| Formula | Space group | System | Method | Remark | Result |
|---|---|---|---|---|---|
| Y4CuIn | P21/m | - | r2SCAN+SOC | - | DOS within ~0.4 eV of EF 0.868 states/eV per atom |
| hexagonal Fe3Ni13 | P-6m2, no. 187 | Co_Ni (next to 12 Ni), 1 of 39 replaced | PBEsol | - | DOS within ~0.4 eV of EF 1.025 states/eV per atom; spin polarization near EF -58.88 %; net spin magnetisation per cell 50.47 Bohr magnetons; highest spin magnetic moment among all atomic sites 2.835 Bohr magnetons |
| monoclinic CuSr2 | C2/m, no. 12 | V_Cu⁰, 36 atoms per supercell | HSE06 | - | DOS within ~0.4 eV of EF 0.701 states/eV per atom |
| tetragonal IrPtSi2Y | P4/nmm, no. 129 | V_Si⁰ (5-fold site), 40 atoms per supercell | r2SCAN | - | DOS within ~0.4 eV of EF 0.325 states/eV per atom |
| trigonal N2TiW | P3m1, no. 156 | V_N⁰ (next to 4 W), 32 atoms per supercell | v2-sregTM | - | DOS within ~0.4 eV of EF 0.504 states/eV per atom |
| cubic Co4MgZr | F-43m, no. 216 | - | r2SCAN | - | DOS within ~0.4 eV of EF 0.906 states/eV per atom; spin polarization near EF -48.40 %; highest spin magnetic moment among all atomic sites 1.638 Bohr magnetons |
| hexagonal Al3Cu2Y | P6/mmm, no. 191 | - | SG4 | - | DOS within ~0.4 eV of EF 0.284 states/eV per atom |
| monoclinic C2GeSi4 | Cm, no. 8 | H_i⁰, 42 atoms per supercell | PBEsol | - | DOS within ~0.4 eV of EF 0.188 states/eV per atom |
| cubic In6Zr | Fm-3m, no. 225 | - | MS-B86bl | - | DOS within ~0.4 eV of EF 0.532 states/eV per atom |
| tetragonal Cu4La2MgSi3 | P-4m2, no. 115 | In_Mg, 1 of 4 replaced | PBEsol | - | DOS within ~0.4 eV of EF 0.411 states/eV per atom |
| tetragonal As2BaCrNi | I-4m2, no. 119 | - | r2SCAN | doubtful | DOS within ~0.4 eV of EF 0.392 states/eV per atom; spin polarization near EF 82.82 %; highest spin magnetic moment among all atomic sites 2.874 Bohr magnetons |
| triclinic In4Sc4Y5 | P-1, no. 2 | - | PBEsol | - | DOS within ~0.4 eV of EF 1.119 states/eV per atom |